r2SCAN and r2SCAN+rVV10 gives CaSb2SrZn (space group Cmc21) an electronic part of the relative permittivity (εel) of 10.7, an ionic dielectric constant of 7.07, a refractive index of 3.28, a birefringence δ of 0.130, an optical reflectivity at photon energies below Eg of 0.284 and an electronic contribution to the polarizability of 26.7 Å³ per formula unit.